DFT results

the reaction Ru(Me-amd)(CO)* → Ru(Me-amd)* + CO* on Ru(10-15) (Me-amd: N,N'-dimethylacetamidinate) was studied in rev-vdW-DF2, where its Ru-C bond length in the transition state (breaking bond) equals 2.36 Å, its abs(ν_imag) at the TS, rigid slab equals 98 cm^-1, its net atomic Bader charges summed over the adsorbate in the transition state equals -0.42 e and its ZPE correction to the forward barrier equals -0.02 eV.
Within rev-vdW-DF2, the reaction Ru(CH3CH(CH2)CH3)Cl3* + H* → RuCl3* + CH3CH(CH3)CH3* on Al-terminated RuAl(100) is found to have a Ru-C bond length in the transition state (breaking bond) of 2.29 Å, a dTS(C-H), forming bond of 1.45 Å, an abs(ν_imag) at the TS, rigid slab of 763 cm^-1, a net atomic Bader charges summed over the adsorbate in the transition state of -2.64 e and a ZPE correction to the forward barrier of 0.02 eV.
the reaction Ru(chd)(CO)2* → Ru(CO)2* + chd* on Ru/Si-terminated CsCl-type RuSi(110) (chd: 1,3-cyclohexadiene) was studied in rev-vdW-DF2, where its Ru-C bond length in the transition state (breaking bond) equals 2.99 Å, its abs(ν_imag) at the TS, rigid slab equals 30 cm^-1, its net atomic Bader charges summed over the adsorbate in the transition state equals -0.84 e and its ZPE correction to the forward barrier equals -0.06 eV.